1. YPd3Al2 (P63/mmc): GGA-PBEsol density of states within about 0.4 eV of the Fermi level 0.442 states/eV per atom
2. Cu2NiAu3Ag3In6 (R3): r²SCAN (remark: doubtful) density of states within about 0.4 eV of the Fermi level 0.317 states/eV per atom